compound, space group, system, method, result
MgHg3S2Se2, "R3m, #160", -, MACE-MPA-0 (machine-learned potential), "elastic stiffness coefficient c44 12.69 GPa; ν_H 0.351; speed of sound (longitudinal, polycrystalline) 3.192 km s⁻¹; transverse sound velocity v_t of the polycrystalline aggregate 1.531 km s⁻¹; elastic Debye temperature θ_D 168.7 K"
titanium cobalt phosphide TiCo2P2, "I4/mmm, #139", -, MACE-MPA-0 (machine-learned potential), "elastic stiffness coefficient c44 48.69 GPa; ν_H 0.344; speed of sound (longitudinal, polycrystalline) 6.913 km s⁻¹; transverse sound velocity v_t of the polycrystalline aggregate 3.371 km s⁻¹; elastic Debye temperature θ_D 493.2 K"
rubidium potassium zinc sulfide RbKZnS, "F-43m, #216", -, hybrid DFT (HSE06), "elastic stiffness coefficient c44 8.62 GPa; ν_H 0.301; speed of sound (longitudinal, polycrystalline) 3.116 km s⁻¹; transverse sound velocity v_t of the polycrystalline aggregate 1.661 km s⁻¹; elastic Debye temperature θ_D 175.5 K"
Sc3As2Se, P-3m1, on the lattice of Sc3As2S, PET-MAD-S 1.6 (machine-learned potential), "elastic stiffness coefficient c44 76.36 GPa; ν_H 0.242; speed of sound (longitudinal, polycrystalline) 5.878 km s⁻¹; transverse sound velocity v_t of the polycrystalline aggregate 3.429 km s⁻¹; elastic Debye temperature θ_D 420.1 K"
intermetallic TaRuW2Mo2, "I4/mmm, #139", -, PET-OMat-S (machine-learned potential), "elastic stiffness coefficient c44 101.2 GPa; ν_H 0.331; speed of sound (longitudinal, polycrystalline) 5.107 km s⁻¹; transverse sound velocity v_t of the polycrystalline aggregate 2.569 km s⁻¹; elastic Debye temperature θ_D 340.2 K"
VRh, P4/mmm, -, PET-OMat-S (machine-learned potential), "elastic stiffness coefficient c44 126.6 GPa; ν_H 0.307; speed of sound (longitudinal, polycrystalline) 6.020 km s⁻¹; transverse sound velocity v_t of the polycrystalline aggregate 3.179 km s⁻¹; elastic Debye temperature θ_D 442.2 K"
intermetallic Sc4Ir3, "R-3m, #166", -, PET-OMat-S (machine-learned potential), "elastic stiffness coefficient c44 55.90 GPa; ν_H 0.341; speed of sound (longitudinal, polycrystalline) 4.446 km s⁻¹; transverse sound velocity v_t of the polycrystalline aggregate 2.182 km s⁻¹; elastic Debye temperature θ_D 273.9 K"
intermetallic Hf2Pt2GaBi, "P-4m2, #115", -, PET-OMat-S+D3(BJ) (machine-learned potential), "elastic stiffness coefficient c44 64.92 GPa; ν_H 0.327; speed of sound (longitudinal, polycrystalline) 4.069 km s⁻¹; transverse sound velocity v_t of the polycrystalline aggregate 2.064 km s⁻¹; elastic Debye temperature θ_D 250.7 K"
gamma-GeSe, "P63mc, #186", -, rev-vdW-DF2, elastic stiffness coefficient c44 12.77 GPa; ν_H 0.229
cerium copper ruthenium silicide Ce2CuRuSi2, "P-4m2, #115", -, MACE-MPA-0 (machine-learned potential), "elastic stiffness coefficient c44 9.82 GPa; ν_H 0.349; speed of sound (longitudinal, polycrystalline) 3.662 km s⁻¹; transverse sound velocity v_t of the polycrystalline aggregate 1.761 km s⁻¹; elastic Debye temperature θ_D 219.4 K"
HgCd3S4, R3m, -, Stillinger-Weber (force field), "elastic stiffness coefficient c44 33.52 GPa; ν_H 0.256; speed of sound (longitudinal, polycrystalline) 4.487 km s⁻¹; transverse sound velocity v_t of the polycrystalline aggregate 2.570 km s⁻¹; elastic Debye temperature θ_D 291.1 K"
CH4N2S, "P4/nmm, #129", -, SevenNet-0+D3(BJ) (machine-learned potential), elastic stiffness coefficient c44 11.12 GPa; ν_H 0.292
ZrNbO4, R-3m, -, SevenNet-l3i5 (machine-learned potential), "elastic stiffness coefficient c44 104.6 GPa; ν_H 0.373; speed of sound (longitudinal, polycrystalline) 7.381 km s⁻¹; transverse sound velocity v_t of the polycrystalline aggregate 3.325 km s⁻¹; elastic Debye temperature θ_D 501.0 K"
iron cobalt lead germanide Fe8Co4PbGe3, "P-43m, #215", -, DFT (PBEsol), "elastic stiffness coefficient c44 126.0 GPa; largest single-site spin moment (m_max) 2.727 μ_B; ν_H 0.333; speed of sound (longitudinal, polycrystalline) 5.642 km s⁻¹; transverse sound velocity v_t of the polycrystalline aggregate 2.824 km s⁻¹; elastic Debye temperature θ_D 414.9 K"
intermetallic Ta2MoWCo8, "P-4m2, #115", -, SevenNet-0 (machine-learned potential), "elastic stiffness coefficient c44 75.72 GPa; ν_H 0.372; speed of sound (longitudinal, polycrystalline) 5.034 km s⁻¹; transverse sound velocity v_t of the polycrystalline aggregate 2.269 km s⁻¹; elastic Debye temperature θ_D 329.0 K"
hafnium molybdenum vanadium nitride HfMo3V2N6, "P3m1, #156", -, MACE-MPA-0 (machine-learned potential), "elastic stiffness coefficient c44 146.6 GPa; ν_H 0.303; speed of sound (longitudinal, polycrystalline) 7.707 km s⁻¹; transverse sound velocity v_t of the polycrystalline aggregate 4.093 km s⁻¹; elastic Debye temperature θ_D 631.1 K"